r²SCAN gives a (010) slab of ordered TaNiGe₀.₅Si₀.₅ (Pmc2₁, no. 26) (slab thickness = 21.2 Å) a DOS near EF (about ±0.2 eV) of 0.660 states/eV per atom.
LDA (VWN) gives a Zn-on-Al substitution in YGaAl₂ (P4/mmm, no. 123) (on 1 of 16 sublattice sites) a DOS near EF (about ±0.4 eV) of 0.346 states/eV per atom.
r²SCAN gives a (010) slab of Sc₆SiTe₅ (C2/m, no. 12) (slab thickness = 6.1 Å) an electron work function of 3.35 eV.
r²SCAN predicts that an Al-on-B substitution in Tl₃BS₃ (P2₁/m, no. 11) (on 1 of 4 sublattice sites) (remark: doubtful: it includes the strain energy of another functional's geometry) has a ΔE_sub of -0.92 eV.